Calculated properties

| Crystal | Symmetry | System | Functional | Remark | Hole conductivity effective mass (directional harmonic mean) [m_e] |
|---|---|---|---|---|---|
| RuO4 | C2/c | -1.6% uniaxial strain along [001] | rev-vdW-DF2 | doubtful | 2.701 |